First-principles data

* the gas-phase dissociative ionization e⁻ + Co(CO)2(NO)(CNMe) → Co(CO)(NO)(CNMe) + CO⁺ + 2 e⁻, CNMe: methyl isocyanide: PBE0-D3(BJ)//ωB97X-D3(BJ) (remark: not checked against measurements) thermochemical threshold at 0 K 15.38 eV
* hydrogen-passivated Ge(100)-2×1 surface with one hydrogen atom on each dimer atom, etch step (*Ge)2(*GeH)GeH + HF(g) + H2O(g) → (*Ge)(*GeH)GeHF + *GeH + H2O(g) (HF breaking the Ge-Ge back bond, with H2O as the proton's relay), simulation box with 1.28 nm² in-plane area: RPBE//r2SCAN+rVV10 (remark: not checked against measurements) co-adsorption energy of the two reactant molecules (negative if bound) -0.01 eV, relative energy of the separated products (separated reactants = 0) 0.66 eV, reaction energy before product desorption (relative to isolated reactants) 0.64 eV, desorption energy E_des of the volatile product 0.02 eV
* α-cristobalite SiO2(101) with 4.9 single silanols per nm², etch step (*O)3Si(SH) + HF(g) + H2O(g) → (*O)2SiF(SH) + *OH + H2O(g) (HF breaking the Si-O back bond, with H2O as the proton's relay), 1.63 nm² cell: r2SCAN+rVV10 (remark: this method missed its lab check on barriers; a better way to the gas may need less) overall energy barrier (largest increase from any state to a subsequent one, including desorption) 1.82 eV
* vacancy-compensated Er-doped Pca2₁ ZrO2, Er on 6.25% of cation sites and vacancies on 1.56% of O sites, zero pressure, single Zr30Er2O63 SQS realization, uniform (no nucleation or domain walls) switching via Pbcm with through-plane O displacement past the cations: GGA-PBEsol (remark: not checked against measurements) polarization reversal barrier 136.8 meV per formula unit, total energy change on polarization reversal with the dopant configuration frozen 2.2 meV per formula unit, ½ΔP on switching, c-axis component 66.3 μC cm⁻²
* fluorinated m-ZrO2(001) with 7.5 bridging F/nm², surface O atom (bonded to 2 Zr; 0.2 Å below the surface's top heavy atom; one of 4 alike): r2SCAN ΔSCF on r2SCAN+rVV10 geometries (remark: its lab check passed, but had no case like this) O 1s core-electron binding energy (CEBE) relative to vacuum after calibration to a single measured line 535.60 eV, O 1s CLS relative to the substrate component -0.53 eV, O 1s CLS in the initial-state approximation, relative to the substrate peak -0.71 eV, final-state component of the O 1s CLS (referenced to the substrate line) 0.18 eV
* layered hexagonal phase of GaN with an erbium cation fraction of 41.7%, constrained to stay flat, relaxed lattice parameters and positions (zero stress), one Ga28Er20N48 SQS, no configurational averaging: HSE06 on r2SCAN+rVV10 geometries (remark: not checked against measurements; 4f levels left out) valence-band maximum relative to that of the wurtzite phase, aligned at the anions 0.71 eV, conduction band minimum relative to that of the wurtzite phase, anion-aligned -0.04 eV
* reaction AlH(acac)* → Al(acac)* + H* on Ir(111), acac: acetylacetonate: RPBE//rev-vdW-DF2 (remark: this method puts whole depositions too far uphill) ΔE of reaction with adsorbates at infinite separation 0.06 eV
* amorphous HfO2 film surface with an areal OH density of 6.7/nm², reaction [C2H3O2]* + HfCp2Me2 → Me* + [C2H3O2]Hf(C5H5)2Me* (HfCp2Me2 = bis(cyclopentadienyl)dimethylhafnium) at a full inhibitor layer of acetic acid (bound by AcOH + OH* → C2H3O2* + H2O; 6.7 per nm²), less one molecule per cell,, 1.19 nm² of surface per supercell: r2SCAN+rVV10 (remark: an unconfirmed saddle; one patch of a glass that a learned potential made) length of the reacting Hf–O bond in the transition-state structure 2.16 Å, shorter active C-Hf distance in the transition state 2.36 Å, longer reacting C-Hf distance at the transition state 3.15 Å